We ran HSE06+D3 on Hf2PtSe3Te3 (Cm) (+1.6% uniaxial strain along [100], other dimensions held) and found that its theoretical lowest direct band-gap energy E_dir is 0.923 eV, its strain-induced change in total energy is 0.435 meV/atom and its σ_uniaxial (tensile > 0) is 0.360 GPa.